{"compound": "Mg3Fe2H14", "space_group": "P-3, no. 147", "method": "r2SCAN meta-GGA", "calculated electronic band gap [eV]": 2.3}
{"compound": "elpasolite Cs2KGaF6", "method": "r2SCAN0", "calculated electronic band gap [eV]": 10.1}